At the derived from the RPA on formation and cohesion (on PBEsol's orbitals) level, monoclinic double perovskite Sr₂CaMoO₆ shows a ΔEf per O atom (RPA) of -4.72 eV. According to derived from the RPA on formation and cohesion (on PBEsol's orbitals), BaSiO₃ (barium metasilicate) in No. 166 has a ΔEf per O atom (RPA) of -4.99 eV. According to derived from the RPA on formation and cohesion (on PBEsol's orbitals), Ba2LaAl2NbO9 in P-3m1 has a ΔEf per O atom (RPA) of -5.46 eV.